DFT (PBE) run on GeSnO4 (P63mc) finished: ΔEf = -1.35 eV per atom
DFT (PBEsol) run on PtCoB2 (No. 11) finished: ΔEf = -0.14 eV per atom
DFT (PBEsol) run on Sn2GeSiO8 (No. 156) finished: ΔEf = -1.63 eV per atom
PBE+U run on Rb2EuTl7 (No. 63) finished: ΔEf = -0.15 eV per atom
DFT (PBE) run on IrCuAl6 (No. 187) finished: ΔEf = -0.29 eV per atom
DFT-LDA run on CoAuIn3 (P3m1) finished: ΔEf = -0.11 eV per atom
revTPSS run on Pd3Cu3Sn2 (No. 166) (remark: doubtful: it includes the strain energy of another functional's geometry) finished: ΔEf = -0.27 eV per atom
DFT (PBEsol) run on Pb2HfZrO6 (P4/mmm) finished: ΔEf = -2.58 eV per atom
DFT-LDA run on In6AsPO8 (No. 195) (remark: doubtful: it includes the strain energy of another functional's geometry) finished: ΔEf = -1.32 eV per atom
PET-MAD-S 1.6 (machine-learned potential) run on Tl2FBr (No. 123) finished: ΔEf = -1.31 eV per atom
DFT (PBE) run on Hg2SSe (No. 156) (remark: doubtful) finished: ΔEf = -0.15 eV per atom
DFT-LDA run on silver sulfide bromide (No. 155) finished: ΔEf = -0.20 eV per atom